DFT results

Task: estimate the r2SCAN ΔSCF result for a nitrogen–chlorine defect pair (N_S–Cl_S) in 2H-moly disulfide [P63/mmc, #194] (2H polytype, at the measured lattice, charge 0, atom: N with 3 Mo at 1.99 to 2.00 Å, part of the defect) (remark: such values missed their lab check).
Answer: core-level N 1s binding-energy shift (relative to N on S's site at charge -1) 0.63 eV, initial-state part of the N 1s shift (relative to N on S's site at charge -1) 0.60 eV and final-state (screening) part of the N 1s shift (relative to N on S's site at charge -1) 0.03 eV

Task: estimate the r2SCAN ΔSCF on HSE06 geometries result for an N atom (bonded to 3 Si at 1.66 to 1.93 Å; 3.6 Å from the defect's centre; 4.0 Å into the amorphous Si3N4 from the other interface) at a Si dangling bond (backed by three N) with Sb in place of the Si (charge -2; 6.5 Å into the amorphous Si3N4 from the interface) in a stack of SiO2/Si3N4 stack (remark: atoms' shifts narrowly missed their lab check; one small model of the interface; the defect has rebonded away from its first site).
Answer: core-level N 1s binding-energy shift (relative to the same atom without the defect) -2.63 eV

Q: What does HSE06 ΔSCF on r2SCAN+rVV10 geometries give for an N atom (bonded to 2 C and Ga) of intact adsorbed Ga(NMe2)3 on amorphous InGaZnO4 with 6.9 OH groups/nm² (at a coverage of 0.86/nm²) (remark: not checked against measurements; one small patch, and a learned potential made the glass; the surface is metastable, as it has a lower form; a bond of the surface opens)?
A: The core-level N 1s binding-energy shift (relative to N bonded to 2 C and Ga in gaseous Ga(NMe2)3) is -0.77 eV.

Task: estimate the LAK ΔSCF on r2SCAN geometries result for an N atom (bonded to 6 Ti at 2.08 to 2.23 Å; 3.0 Å from the defect's centre; 2.1 Å into the electrode from the electrode's other outer plane) at O on N's site (4.2 Å into the electrode from the electrode's outer plane) in a stack of monoclinic HfO2(010) between TiN(001) electrodes (remark: atoms' shifts narrowly missed their lab check; one small model of the interface; the stack has a lower, rebuilt form).
Answer: core-level N 1s binding-energy shift (relative to the same atom without the defect) 0.10 eV

Q: What does PBEsol ΔSCF on r2SCAN+rVV10 geometries give for an N atom (in C9H17N2Zr; bonded to 2 C and Zr; accepting an H bond from O; one of 2 alike) of the adsorbed product of the step O-H* + ZrCp(NMe2)3 → O-Zr(C5H5)(NMe2)2* + HNMe2 on hydroxylated h-La2O3(0001) with 10.0 OH nm⁻² (at a coverage of 0.83/nm²) (remark: not checked against measurements; one of several forms of this termination; the surface is metastable, as it has a lower form; the product may have lower forms; a little less sure, as it converged slowly)?
A: The core-level N 1s binding-energy shift (relative to N bonded to 2 C and Zr in gaseous ZrCp(NMe2)3, a mean over 3 such atoms) is -1.74 eV.

Q: What does HSE06 ΔSCF on r2SCAN geometries give for As on N's site next to Be on Ga's site in wurtzite GaN [P63mc] (charge +1, atom: N with 1 Be at 1.74 Å, 2 Ga at 2.02 Å and 1 As at 2.22 Å, 1.7 Å from the defect) (remark: such values missed their lab check)?
A: The core-level N 1s binding-energy shift (relative to the perfect crystal) is 1.04 eV.

Task: estimate the PBEsol ΔSCF on HSE06 geometries result for an N atom (bonded to 1 Ge at 1.89 Å and 3 Ga at 1.91 to 1.98 Å; bonded to the added Ge; 1.6 Å into the GaN from the interface at the Ga face (0001) of GaN) at a Ga dangling bond (backed by three N) with Ge in place of the Ga (charge +1; spin moment 1 μB; 0.7 Å into the GaN from the interface at the Ga face (0001) of GaN) in a stack of SiO2/GaN stack with interfaces on the polar GaN faces (remark: atoms' shifts narrowly missed their lab check; one small model of the interface; the mean of any spin-split line).
Answer: core-level N 1s binding-energy shift (relative to the mean line inside the GaN without the defect) 0.45 eV

Q: What does RPBE ΔSCF on r2SCAN+rVV10 geometries give for an N atom (bonded to 2 C and Mo) of intact adsorbed Mo(NMe2)4 on clean Mo(110) surface (at a coverage of 0.89/nm²) (remark: not checked against measurements; partly dissociated, with a bond stretched by over 18%)?
A: The core-level N 1s binding-energy shift (relative to N bonded to 2 C and Mo in gaseous Mo(NMe2)4, after adding the adsorbate-free surface's work function) is -0.64 eV.

Task: estimate the r2SCAN ΔSCF on r2SCAN+rVV10 geometries result for an N atom (in a molecule with no bond to the surface; bonded to 2 C and Hf; one of 3 alike) of intact adsorbed HfCp(NMe2)3 on Si(100)-(2×1), with one OH and one H on each dimer, and every OH on the same side of the row (coverage 0.85 per nm²) (remark: not checked against measurements; the surface is metastable, as it has a lower form).
Answer: core-level N 1s binding-energy shift (relative to N bonded to 2 C and Hf in gaseous HfCp(NMe2)3, a mean over 3 such atoms) 0.07 eV, initial-state part of the N 1s shift (relative to N bonded to 2 C and Hf in gaseous HfCp(NMe2)3, a mean over 3 such atoms) 0.94 eV and final-state (screening) part of the N 1s shift (relative to N bonded to 2 C and Hf in gaseous HfCp(NMe2)3, a mean over 3 such atoms) -0.87 eV

Q: What does r2SCAN ΔSCF on HSE06 geometries give for an N atom (bonded to 1 N at 1.26 Å and 2 Ga at 2.01 to 2.11 Å; 1.6 Å from the defect's centre; 4.6 Å into the GaN from the interface at the Ga face (0001) of GaN) at a Ga vacancy (charge +3; 6.1 Å into the GaN from the interface at the Ga face (0001) of GaN) in a stack of Al2O3/GaN(0001) stack (remark: atoms' shifts narrowly missed their lab check; one small model of the interface; the glass has partly ordered; atoms move off their sites)?
A: The core-level N 1s binding-energy shift (relative to the mean line inside the GaN without the defect) is 2.68 eV.

Q: What does RPBE ΔSCF on r2SCAN+rVV10 geometries give for an N atom (in N2; bonded to N, and to 3 Ta of the surface; one of 2 alike) of reacted N2O (split into N2 (on Ta) and O (on Ta)) on clean Ta(110) surface (at a coverage of 0.81/nm²) (remark: not checked against measurements; other products may be lower)?
A: The core-level N 1s binding-energy shift (relative to N bonded to N in gaseous N2O, after adding the adsorbate-free surface's work function) is -5.50 eV.

Task: estimate the r2SCAN ΔSCF result for a nitrogen–hafnium defect pair (N_i–Hf_Al) in aluminium nitride (charge -2, atom: N with 5 Al at 1.94 to 2.05 Å, 1 Hf at 2.12 Å and 3 N at 2.28 to 2.31 Å, part of the defect) (remark: such values missed their lab check).
Answer: core-level N 1s binding-energy shift (relative to the perfect crystal) -3.12 eV, initial-state part of the N 1s shift (relative to the perfect crystal) -2.85 eV and final-state (screening) part of the N 1s shift (relative to the perfect crystal) -0.27 eV

Q: What does HSE06 ΔSCF on r2SCAN+rVV10 geometries give for an N atom (in a molecule with no bond to the surface; bonded to H and 2 Si; donating an H bond to O) of intact adsorbed SiMe3(NHSiMe3) on hydroxylated α-Al2O3(0001), with 15.3 bridging OH per nm² (coverage 0.73 per nm²) (remark: not checked against measurements)?
A: The core-level N 1s binding-energy shift (relative to N bonded to H and 2 Si in gaseous SiMe3(NHSiMe3)) is -1.13 eV.

Task: estimate the RPBE ΔSCF on r2SCAN+rVV10 geometries result for an N atom (bonded to N, and to 3 Co of the surface) of intact adsorbed N2O on clean Co(0001) surface (at a coverage of 1.19/nm²) (remark: not checked against measurements; at best metastable, as a reacted form is lower).
Answer: core-level N 1s binding-energy shift (relative to N bonded to N in gaseous N2O, after adding the adsorbate-free surface's work function) -5.66 eV

Task: estimate the HSE06 ΔSCF result for an N atom (bonded to 3 Ga at 1.86 to 2.02 Å and 1 Al at 1.91 Å; 3.2 Å from the defect's centre; 6.0 Å into the Al0.25Ga0.75N from the interface at the Ga face (0001) of GaN) at an N vacancy (charge +3; 6.1 Å into the Al0.25Ga0.75N from the interface at the Ga face (0001) of GaN) in a stack of Al0.25Ga0.75N grown pseudomorphically on GaN(0001) (remark: atoms' shifts narrowly missed their lab check; one small model of the interface; the alloy is an ordered stand-in; includes this model's interface dipole).
Answer: core-level N 1s binding-energy shift (relative to the mean line inside the GaN without the defect) 1.23 eV

Task: estimate the HSE06 ΔSCF on r2SCAN+rVV10 geometries result for an N atom (bonded to 2 C and Si, and to Ga of the surface; one of 2 alike) of intact adsorbed SiMe2(NMe2)2 on beta-Ga2O3 (010) (clean surface) (at a coverage of 0.73/nm²) (remark: not checked against measurements; the surface is metastable, as it has a lower form; at best metastable, as a reacted form is lower).
Answer: core-level N 1s binding-energy shift (relative to N bonded to 2 C and Si in gaseous SiMe2(NMe2)2) 2.45 eV

Q: What does r2SCAN ΔSCF on r2SCAN+rVV10 geometries give for an N atom (bonded to 2 C and Hf, and to Ge of the surface; one of 2 alike) of intact adsorbed Hf(NMe2)4 on bare Ge(100), with buckled dimers (p(2×2)) (coverage 0.78 per nm²) (remark: not checked against measurements)?
A: The core-level N 1s binding-energy shift (relative to N bonded to 2 C and Hf in gaseous Hf(NMe2)4) is 0.79 eV, the initial-state part of the N 1s shift (relative to N bonded to 2 C and Hf in gaseous Hf(NMe2)4) is 2.74 eV and the final-state (screening) part of the N 1s shift (relative to N bonded to 2 C and Hf in gaseous Hf(NMe2)4) is -1.95 eV.

Task: estimate the r2SCAN ΔSCF result for a zirconium–nitrogen defect pair (Zr_Si–N_O) in alpha-quartz silicon(IV) oxide [P3221, #154] (charge +1, atom: N with 1 O at 1.47 Å, 1 Si at 1.72 Å and 1 Zr at 2.06 Å, part of the defect) (remark: such values missed their lab check).
Answer: core-level N 1s binding-energy shift (relative to N on O's site at charge -1) 5.27 eV, initial-state part of the N 1s shift (relative to N on O's site at charge -1) 5.58 eV and final-state (screening) part of the N 1s shift (relative to N on O's site at charge -1) -0.31 eV

Task: estimate the PBEsol ΔSCF on r2SCAN+rVV10 geometries result for an N atom (bonded to 2 C and Ta, and to Ti of the surface; one of 3 alike) of intact adsorbed Ta(NMe2)5 on bare TiN(100) surface (at a coverage of 0.86/nm²) (remark: not checked against measurements).
Answer: core-level N 1s binding-energy shift (relative to N bonded to 2 C and Ta in gaseous Ta(NMe2)5, a mean over 5 such atoms, after adding the adsorbate-free surface's work function) -1.17 eV

Q: What does PBEsol ΔSCF on r2SCAN+rVV10 geometries give for an N atom (bonded to 3 C, and to W of the surface) of intact adsorbed NEt3 on bare W(110) (coverage 0.88 per nm²) (remark: not checked against measurements)?
A: The core-level N 1s binding-energy shift (relative to N bonded to 3 C in gaseous NEt3, after adding the adsorbate-free surface's work function) is 0.74 eV.

Task: estimate the HSE06 ΔSCF on r2SCAN+rVV10 geometries result for an N atom (in C10H31N5Ta; bonded to H, 2 C and Ta; donating an H bond to O) of reacted Ta(NMe2)5 (turned into C10H31N5Ta (with H from the slab, on O)) on hydroxylated (-111) face of monoclinic-phase ZrO2 bearing 4.5 bridging OH groups per square nanometer (at a coverage of 0.75/nm²) (remark: not checked against measurements; other products may be lower).
Answer: core-level N 1s binding-energy shift (relative to N bonded to 2 C and Ta in gaseous Ta(NMe2)5, a mean over 5 such atoms) 1.36 eV

Task: estimate the PBEsol ΔSCF on r2SCAN geometries result for an N atom (bonded to 6 Ti at 2.12 to 2.27 Å; 2.9 Å from the defect's centre; 2.2 Å into the electrode from the electrode's outer plane) at O on N's site (in the electrode's outer plane) in a stack of TiN(001)/a-ZrO2/TiN(001) (+5.2 O/nm²) (remark: atoms' shifts narrowly missed their lab check; one small model of the interface).
Answer: core-level N 1s binding-energy shift (relative to the same atom without the defect) 0.07 eV, initial-state part of the N 1s shift (relative to the same atom without the defect) 0.05 eV and final-state (screening) part of the N 1s shift (relative to the same atom without the defect) 0.02 eV

Q: What does PBEsol ΔSCF on HSE06 geometries give for an N atom (bonded to 3 Si at 1.66 to 1.85 Å; 1.7 Å from the defect's centre; 3.6 Å into the amorphous Si3N4 from the interface at the N face (000-1) of GaN) at a Si dangling bond (backed by three N) (charge +1; 4.9 Å into the amorphous Si3N4 from the interface at the N face (000-1) of GaN) in a stack of Si3N4/GaN stack with interfaces on the polar GaN faces (remark: atoms' shifts narrowly missed their lab check; one small model of the interface; includes this model's interface dipole)?
A: The core-level N 1s binding-energy shift (relative to the mean line inside the GaN without the defect) is 1.02 eV, the initial-state part of the N 1s shift (relative to the mean line inside the GaN without the defect) is 0.32 eV and the final-state (screening) part of the N 1s shift (relative to the mean line inside the GaN without the defect) is 0.70 eV.

Task: estimate the r2SCAN ΔSCF result for a scandium–nitrogen defect pair (Sc_Hf–N_O) in ordered Hf0.5Zr0.5O2 [Pc, #7] (polar orthorhombic phase, Hf and Zr in alternate (001) planes, charge +2, on the O site with 2 Hf at 2.04 to 2.13 Å and 1 Zr at 2.17 Å, atom: N with 2 O at 1.47 Å, 1 Sc at 2.09 Å and 1 Hf at 2.26 Å, part of the defect) (remark: such values missed their lab check).
Answer: core-level N 1s binding-energy shift (relative to N on O's site at charge -1) 5.74 eV, initial-state part of the N 1s shift (relative to N on O's site at charge -1) 5.12 eV and final-state (screening) part of the N 1s shift (relative to N on O's site at charge -1) 0.62 eV

Q: What does r2SCAN ΔSCF on r2SCAN+rVV10 geometries give for an N atom (in C2H6N; bonded to 2 C, and to 2 Rh of the surface) of the adsorbed product of the step SiMe3(NMe2) → SiMe3* + NMe2* on bare Rh(111) (coverage 1.01 per nm²) (remark: not checked against measurements; the product may have lower forms)?
A: The core-level N 1s binding-energy shift (relative to N bonded to 2 C and Si in gaseous SiMe3(NMe2), after adding the adsorbate-free surface's work function) is -0.21 eV, the initial-state part of the N 1s shift (relative to N bonded to 2 C and Si in gaseous SiMe3(NMe2), after adding the adsorbate-free surface's work function) is 3.31 eV and the final-state (screening) part of the N 1s shift (relative to N bonded to 2 C and Si in gaseous SiMe3(NMe2), after adding the adsorbate-free surface's work function) is -3.52 eV.

Task: estimate the RPBE ΔSCF on r2SCAN+rVV10 geometries result for an N atom (bonded to C and W, and to Ir of the surface) of intact adsorbed W(NtBu)2(NMe2)2 on clean Ir(111) surface (at a coverage of 0.63/nm²) (remark: not checked against measurements).
Answer: core-level N 1s binding-energy shift (relative to N bonded to C and W in gaseous W(NtBu)2(NMe2)2, after adding the adsorbate-free surface's work function) 0.89 eV

Q: What does HSE06 ΔSCF on r2SCAN+rVV10 geometries give for an N atom (in C11H24N3Zr; bonded to 2 C and Zr; N-C 1.45 Å, N-Zr 2.06 Å) of reacted ZrCp(NMe2)3 (turned into C11H24N3Zr (with H from the slab, on O)) on β-Si3N4(0001) surface with 6.0 OH and 6.0 NH groups per nm² (at a coverage of 0.67/nm²) (remark: not checked against measurements; the surface is metastable, as it has a lower form; other products may be lower)?
A: The core-level N 1s binding-energy shift (relative to N bonded to 2 C and Zr in gaseous ZrCp(NMe2)3, a mean over 3 such atoms) is 0.01 eV.

Task: estimate the r2SCAN ΔSCF on HSE06 geometries result for an N atom (bonded to 3 Ga at 1.94 to 1.95 Å and 1 Ge at 2.02 Å; bonded to the added Ge; 1.6 Å into the GaN from the interface at the Ga face (0001) of GaN) at a Ga dangling bond (backed by three N) with Ge in place of the Ga (charge 0; 0.6 Å into the GaN from the interface at the Ga face (0001) of GaN) in a stack of Al2SiO5 on GaN(0001) (remark: atoms' shifts narrowly missed their lab check; one small model of the interface).
Answer: core-level N 1s binding-energy shift (relative to the mean line inside the GaN without the defect) -0.09 eV

Q: What does RPBE ΔSCF on r2SCAN+rVV10 geometries give for an N atom (bonded to 2 C and Hf, and to Ru of the surface) of intact adsorbed HfCp(NMe2)3 on Ru(0001)-p(2×2)-O (θ = 1/4, hcp sites) (at a coverage of 0.99/nm²) (remark: not checked against measurements)?
A: The core-level N 1s binding-energy shift (relative to N bonded to 2 C and Hf in gaseous HfCp(NMe2)3, a mean over 3 such atoms, after adding the adsorbate-free surface's work function) is 0.26 eV.

Q: What does HSE06 ΔSCF on r2SCAN+rVV10 geometries give for an N atom (in C4H13N2OSn; bonded to 2 C and Sn, and to In of the surface) of the adsorbed product of the step O-Sn(NMe2)3* + H2O → O-Sn(NMe2)2(OH)* + HNMe2 (earlier: Sn(NMe2)4 binds at O-H and loses NMe2 as HNMe2) on In2O3(111) (bixbyite, hydroxylated, bridging OH: 3.4 nm⁻²) (at a coverage of 0.56/nm²) (remark: not checked against measurements; the product may have lower forms)?
A: The core-level N 1s binding-energy shift (relative to N bonded to 2 C and Sn in gaseous Sn(NMe2)4) is -0.80 eV.

Task: estimate the HSE06 ΔSCF result for an N atom (bonded to 3 Si at 1.74 to 1.87 Å; 2.6 Å from the defect's centre; 1.9 Å into the amorphous Si4O5N2 from the interface) at a Si dangling bond (backed by three Si, a centre of the Pb family) with added OH (charge 0; 0.7 Å into the Si from the interface) in a stack of Si(001)–Si4O5N2 interface (remark: atoms' shifts narrowly missed their lab check; one small model of the interface).
Answer: core-level N 1s binding-energy shift (relative to the same atom without the defect) 0.20 eV

Q: What does r2SCAN ΔSCF on r2SCAN+rVV10 geometries give for an N atom (bonded to 3 H, and to Ta of the surface) of intact adsorbed NH3 on clean, distorted cubic TaN(100) surface (at a coverage of 0.65/nm²) (remark: not checked against measurements; the thin slab distorts; the surface is metastable, as it has a lower form; the slab is probably too thin, so it may be 0.4 eV off)?
A: The core-level N 1s binding-energy shift (relative to N bonded to 3 H in gaseous NH3, after adding the adsorbate-free surface's work function) is -1.12 eV, the initial-state part of the N 1s shift (relative to N bonded to 3 H in gaseous NH3, after adding the adsorbate-free surface's work function) is 2.32 eV and the final-state (screening) part of the N 1s shift (relative to N bonded to 3 H in gaseous NH3, after adding the adsorbate-free surface's work function) is -3.44 eV.